First-principles data

1. Ga2InYN4 (space group P3m1, No. 156): mBEEF volume 14 Å³/atom
2. Ti5Re3 (space group P4/mmm): PET-MAD-S 1.6 (machine-learned potential) volume 16 Å³/atom
3. TaHfMoC3 (space group Imm2, No. 44): DFT-r2SCAN volume 11 Å³/atom
4. GdHBr2 (space group P63/mmc): rVV10 volume 23 Å³/atom